Calculated properties

At the r²SCAN level, a marcasite-type ruthenium dinitride(101) slab (remark: on (101), O next to Ru, H to N) shows an energy of H2O's fragments side by side in r2SCAN of -0.29 eV. According to r²SCAN, a CaCu2Zn3(10-10) slab (P6/mmm, No. 191) (remark: on the CaZn side of (10−10), O next to Ca and Zn, H to Zn) has an energy of H2O's fragments side by side in r2SCAN of -2.10 eV. At the r²SCAN level, the (131) surface of PrCuGe2 (Cmcm) (remark: on (131), O next to Pr, H to Ge) shows an energy of H2O's fragments side by side in r2SCAN of -0.82 eV. According to r²SCAN, a HfZr2C3(10-12) slab (P-3m1, No. 164) (remark: on (10−12), O next to Hf, H to C) has an energy of H2O's fragments side by side in r2SCAN of -1.16 eV.